Task: estimate the r2SCAN+U result for γ-FeLiO₂.
Answer: net moment 0.00 μB per atom

Task: estimate the r2SCAN+U result for K3AgCu2F9 (space group P-1).
Answer: net moment 0.00 μB per atom